Calculated properties

Calculations on a Zn atom occupying a Cu lattice site (Zn_Cu) (next to 8 Al, 1 Cu and 5 Ir) in Al8 Cu3 Ir2 Ni3 in P4mm (sublattice concentration 1/6) with hybrid DFT (HSE06) yield a ΔE_sub of 0.72 eV.
With DFT (LDA), we obtain for Si substituting for Cu in Cu3AsS4 in P-43m (1 in 12) (remark: doubtful: it includes the strain energy of another functional's geometry) a ΔE_sub of -0.38 eV.
With hybrid DFT (HSE06), we obtain for an I atom occupying a Br lattice site (I_Br) in Br6 Cs2 Ge1 Pb1 in I4/mmm (sublattice concentration 1/18) a ΔE_sub of 0.47 eV.
Calculations on a Li atom occupying a Pd lattice site (Li_Pd) in Cu2 Pd1 Sn2 in P-6m2 (sublattice concentration 1/6) with hybrid DFT (HSE06) (remark: doubtful: it includes the strain energy of another functional's geometry) yield a ΔE_sub of 0.98 eV.
Calculations on a Mn atom occupying a Co lattice site (Mn_Co) (next to 4 B, 2 Co and 9 Ni) in B4 Co4 Fe1 Ni3 in Amm2 (sublattice concentration 1/12) with DFT-PBEsol (remark: doubtful) yield a ΔE_sub of 0.13 eV.
With DFT (LDA), we obtain for Mo substituting for Ge in stannite Cu2CdGeSe4 in I-42m (1 in 5) (remark: doubtful: it includes the strain energy of another functional's geometry) a ΔE_sub of 1.35 eV.
Calculations on a Sr atom occupying an Y lattice site (Sr_Y) in Al11 Ru1 Y1 in C2/m (sublattice concentration 1/4) with DFT (r2SCAN) yield a ΔE_sub of 0.70 eV.
With DFT-PBEsol, we obtain for a Li atom occupying a Ni lattice site (Li_Ni) in Ga1 Ni2 Sc4 Zn1 in R-3m (sublattice concentration 1/8) a ΔE_sub of 0.83 eV.
With DFT (r2SCAN), we obtain for a Sn atom occupying a Sb lattice site (Sn_Sb) in Au1 Sb1 in R-3m (sublattice concentration 1/14) a ΔE_sub of -0.16 eV.
With MACE-MPA-0 (machine-learned potential), we obtain for a Nb atom occupying a Cd lattice site (Nb_Cd) in Cd1 Se1 in Fm-3m (sublattice concentration 1/16) a ΔE_sub of -0.07 eV.
Calculations on a Ru atom occupying an Ir lattice site (Ru_Ir) (13-fold site) in Al4 Hf1 Ir5 in P4/mmm (sublattice concentration 1/20) with r²SCAN+D3(BJ)-ATM (remark: doubtful: it includes the strain energy of another functional's geometry) yield a ΔE_sub of 0.73 eV.
With r²SCAN+D3(BJ)-ATM, we obtain for a S atom occupying a Cl lattice site (S_Cl) in Cl6 Cs1 Mg1 Tl1 in P312 (sublattice concentration 1/18) a ΔE_sub of 2.61 eV.
Calculations on a Se atom occupying an As lattice site (Se_As) (site 4 of 8) in Al3 As8 Ga2 In3 in Cm (sublattice concentration 1/24) with PET-OMat-S+D3(BJ) (machine-learned potential) yield a ΔE_sub of -0.15 eV.
With DFT-PBEsol, we obtain for a Cd atom occupying an Al lattice site (Cd_Al) (next to 4 Sb) in Al3 As2 In4 Sb5 in Cm (sublattice concentration 1/9) a ΔE_sub of 0.60 eV.
With r²SCAN-L, we obtain for a Ti atom occupying a Hf lattice site (Ti_Hf) in C5 Hf1 Nb3 W1 in R3m (sublattice concentration 1/4) (remark: doubtful: it includes the strain energy of another functional's geometry) a ΔE_sub of 0.20 eV.
With r²SCAN-L, we obtain for a Ta atom occupying an Al lattice site (Ta_Al) (6-fold site) in Al3 Pt2 in P-3m1 (sublattice concentration 1/18) (remark: doubtful: it includes the strain energy of another functional's geometry) a ΔE_sub of 2.35 eV.
With DFT-PBEsol, we obtain for As substituting for Ge in CaAu2Ge2 in I4/mmm (1 in 10) a ΔE_sub of 0.08 eV.
With PET-OMat-S (machine-learned potential), we obtain for In substituting for Ti in δ′-Ti2N in I41/amd (1 in 20) a ΔE_sub of 3.48 eV.
With PET-MAD-S 1.6+D3(BJ) (machine-learned potential), we obtain for a Ca atom occupying a La lattice site (Ca_La) in Ba1 Cu1 La1 Se3 in Pnma (sublattice concentration 1/8) a ΔE_sub of 1.10 eV.
With PET-OMat-S (machine-learned potential), we obtain for a Zn atom occupying an Al lattice site (Zn_Al) in Al1 B4 Cr1 Fe2 in Pmmm (sublattice concentration 1/4) a ΔE_sub of 0.67 eV.
With PET-OMat-S (machine-learned potential), we obtain for a Tl atom occupying a Cd lattice site (Tl_Cd) in Cd1 Hg2 Mg1 Se4 in I-42m (sublattice concentration 1/4) a ΔE_sub of 0.99 eV.
Calculations on Te substituting for Mg in Mg2GeO4 in Fd-3m (1 in 16) with DFT-PBEsol yield a ΔE_sub of 8.38 eV.
Calculations on a vanadium atom occupying a Zr lattice site in N1 Zn3 Zr3 in Fd-3m (sublattice concentration 1/12) with hybrid DFT (HSE06) yield a ΔE_sub of 0.99 eV.
Calculations on Ca substituting for Sr in Sr2HfAlO6 in Fm-3m (1 in 8) with PET-OMat-S (machine-learned potential) yield a ΔE_sub of 0.35 eV.